Task: estimate the GGA-PBE result for ordered Sn₀.₅Si₂.₅C (P4̄2m) (remark: doubtful: the cell and its end members may not have kept one structure).
Answer: energy of mixing from Sn3Si5 and Si5C3 in the P-43m structure 236.8 meV/atom